Simulation summary

According to DFT-r2SCAN, Mg5Cu2Ga5 (space group C2/m) has an ωp of 6.40 eV, a Fermi-surface rms average of vF of 9.59 ×10⁵ m/s, a ρ0 × λ of 12.2 ×10⁻¹⁶ Ω m², a min. plasma freq. of 5.71 eV, a plasma frequency along the direction where it is highest of 7.12 eV and an electrical resistivity times electron mean free path (ρ·λ) for transport along the best axis of 10.3 ×10⁻¹⁶ Ω m².
At the DFT-r2SCAN level, hexagonal SrFeAl9 (space group P63/mmc, hexagonal) shows a ⟨V_Bader⟩(Sr) of 19.3 Å^3, a ⟨V_Bader⟩(Fe) of 33.9 Å^3 and a ⟨V_Bader⟩(Al) of 16.0 Å^3.
According to DFT-HSE06, C9H6CoN6O2 (space group C2/m) has a theoretical smallest valence-to-conduction band separation at the same k-point of 3.15 eV.
At the DFT-r2SCAN level, monoclinic Rb2HAsO4·6H2O (space group Cc, monoclinic) shows a CBM effective mass of 0.55 m0.